Task: estimate the DFT-PBEsol result for the (110) surface of WNi (P4/mmm) (3.7 Å film).
Answer: N(E) within ~0.2 eV of EF 1.309 states/eV per atom